DFT results

Within TASK, interstitial-type B defect near the boundary of non-crystalline Al₂O₃ on non-crystalline InGa₃Zn₂O₈ (1.4 Å into the amorphous InGa3Zn2O8 from interface 2, bonded to 4 O at charge +3, bonded to 1 Ga + 2 O at charge +1) (remark: one site in one model; a metastable level in HSE06; the glass itself may hold the carrier; includes a wider rearrangement of the stack; the defect moves or rebonds away from this site; the same calculation in HSE06 missed its lab check) is found to have an ε(+2/+1) − E_VBM, a-InGa₃Zn₂O₈ of 0.61 eV. Within HISS, N-on-O substitutional defect near the amorphous HfO₂/amorphous InGa₃Zn₂O₈ heterointerface (interface 1, depth 1.5 Å into a-InGa₃Zn₂O₈, CN(Ga) = 2, CN(Hf) = 1) (remark: one site in one model; the glass itself may hold the carrier; includes a wider rearrangement of the stack; not converged with the cell's size; its depth differs with its charge; the same calculation in HSE06 missed its lab check) is found to have an ε(+5/+4) − E_VBM, a-InGa₃Zn₂O₈ of 2.92 eV.